Computed values

According to PBEsol+SOC, Ta2Co (I4/mcm) has an a-axis resistivity at room temperature of 51 μΩ·cm and a resistivity parallel to c at room temperature of 53 μΩ·cm.